With isotropic Eliashberg theory in PBEsol, we obtain for Re2AlSi2 (I4/mmm) a superconducting Tc within the isotropic approximation to Eliashberg theory of 0.9 K. Calculations on cubic LiCePd6 (Fm-3m) with isotropic Eliashberg theory in PBEsol yield a superconducting Tc within the isotropic approximation to Eliashberg theory of 0.0 K. Calculations on hexagonal LaAcPt2Si2 (P-6m2) with isotropic Eliashberg theory in PBEsol yield a superconducting Tc within the isotropic approximation to Eliashberg theory of 7.2 K. Calculations on Zr2MoTc (Fm-3m) with isotropic Eliashberg theory in r2SCAN yield a superconducting Tc within the isotropic approximation to Eliashberg theory of 6.5 K. With isotropic Eliashberg theory in PBEsol, we obtain for cubic V6OsPd (Pm-3) a superconducting Tc within the isotropic approximation to Eliashberg theory of 0.0 K. Calculations on cubic Li2HgSn (Fm-3m) with isotropic Eliashberg theory in PBEsol yield a superconducting Tc within the isotropic approximation to Eliashberg theory of 3.4 K. With isotropic Eliashberg theory in PBEsol, we obtain for rhombohedral LiCoNbSe4 (R3m) a superconducting Tc within the isotropic approximation to Eliashberg theory of 6.9 K. Calculations on hexagonal LiAuSn (P6_3/mmc) with isotropic Eliashberg theory in PBEsol yield a superconducting Tc within the isotropic approximation to Eliashberg theory of 1.1 K. With isotropic Eliashberg theory in PBEsol, we obtain for tetragonal Zr3Cd (P4/mmm) a superconducting Tc within the isotropic approximation to Eliashberg theory of 1.7 K. Calculations on tetragonal Ra4Hg (I4/m) with isotropic Eliashberg theory in PBEsol yield a superconducting Tc within the isotropic approximation to Eliashberg theory of 0.6 K. Calculations on pyrite-type SiP2 with isotropic Eliashberg theory in PBEsol yield a superconducting Tc within the isotropic approximation to Eliashberg theory of 0.0 K. With isotropic Eliashberg theory in PBEsol, we obtain for rhombohedral ZrBH (R-3m) a superconducting Tc within the isotropic approximation to Eliashberg theory of 0.0 K. With isotropic Eliashberg theory in PBEsol, we obtain for orthorhombic WReB (Ima2) a superconducting Tc within the isotropic approximation to Eliashberg theory of 5.8 K. With isotropic Eliashberg theory in PBEsol, we obtain for hexagonal Ti2AlO (P6_3/mmc) a superconducting Tc within the isotropic approximation to Eliashberg theory of 4.9 K. Calculations on orthorhombic LuHg3 (Cmcm) with isotropic Eliashberg theory in PBEsol yield a superconducting Tc within the isotropic approximation to Eliashberg theory of 0.7 K. With isotropic Eliashberg theory in PBEsol, we obtain for cubic LaB6 (Pm-3m) a superconducting Tc within the isotropic approximation to Eliashberg theory of 0.0 K. When it is measured, the superconducting temperature is 0.1 K (powder, high-purity).